## ScRbO2 (space group R-3m)
LDA results
computed band gap: 3.17 eV

## LaLuSeS (space group Cm)
PBEsol results
density of states within about 0.4 eV of the Fermi level: 0.450 states/eV per atom
highest zone-centre vibration of the computed cell: 293.7 cm⁻¹

## orthorhombic-II hafnium oxide, +2.4% (001) biaxial strain
PBEsol results
lowest optical phonon at the zone centre (negative if imaginary): 81.53 cm⁻¹
mean electronic relative permittivity: 5.812
long-wavelength refractive index (mean over directions): 2.411
observed: unstrained HfO2 (phase not stated): electronic permittivity 4 (from refractive index squared), refractive index 1.95 (infrared)

## LuTiSbO6 (space group P312)
vdW-DF2 results
volume: 13.0 Å³/atom

## In2GaAl2P5 (space group I-4m2)
PET-OMAD-S (machine-learned potential) results
volume: 22.2 Å³/atom

## Lu2SbO2 (space group I4/mmm)
MACE-MPA-0 (machine-learned potential) results
remark: without LO-TO splitting
highest zone-center phonon frequency: 517 cm-1

## double perovskite Ba2MgMoO6
r²SCAN results
static dielectric constant: 22.8

## MnGe4 (space group Im-3m)
OFR2 results
volume: 17.9 Å³/atom

## Ba2ZnSeO6 (space group Fm-3m)
r2SCAN+D3(BJ) results
volume: 12.5 Å³/atom

## MgZrIrIn (space group F-43m), +1.5% [110] uniaxial strain
PBEsol results
remark: doubtful
mean electronic relative permittivity: 20.51
long-wavelength refractive index (mean over directions): 4.529

## MoSn3S6Se2 (space group C2/m)
PBEsol results
elastic Debye temperature: 243.7 K

## Al4CO4 (aluminum tetraoxycarbide) (space group Cmc2_1), +1.5% [001] uniaxial strain
PBEsol results
computed smallest direct gap: 3.849 eV